First-principles data

Task: estimate the MS2 result for a (10-10) film of InAs (about 8 Å thick, with Sb for the outermost As).
Answer: E_vac − E_CBM 4.03 eV